[hybrid DFT (HSE06)] cesium magnesium tin telluride (Cs2MgSnTe4) in I-42m, no. 121: atomic volume = 40.6 Å³ per atom
[hybrid DFT (HSE06)] LiCuIn2Se2S2 in C2, no. 5: atomic volume = 23.7 Å³ per atom
[MACE-MPA-0 (machine-learned potential)] titanium chromium antimonide (Ti6CrSb2) in Amm2, no. 38, under uniaxial strain of -1% in the [001] direction (remark: doubtful: it relaxed to a cell whose proportions differ from the given one's by over 8%): atomic volume = 17.6 Å³ per atom
[hybrid DFT (HSE06)] Ti4Ge3O in Cmmm, no. 65: atomic volume = 15.4 Å³ per atom
[DFT (r2SCAN)] aluminum titanium niobium nitride (AlTi2NbN4) in R3m, no. 160: atomic volume = 9.5 Å³ per atom
[DFT (r2SCAN)] Al4N2PAs in R3m, +2.4% biaxial strain in the (11-20) plane: atomic volume = 16.0 Å³ per atom
[DFT (r2SCAN)] indium bismuth selenide (InBiSe2) in R3m, no. 160, R3m configuration, 55% heteroatomic pairs: atomic volume = 30.1 Å³ per atom
[r2SCAN+D3(BJ)] CTe2 (carbon ditelluride) in P4_2/mnm, no. 136, at p = 1 GPa: atomic volume = 32.9 Å³ per atom